Formula & Symmetry & Theory & Electronic density of states near the Fermi level (within about 0.4 eV) [states/eV per atom] \\
\hline
orthorhombic InBiSb2Te6 & No. 44 & SCAN & 0.432 \\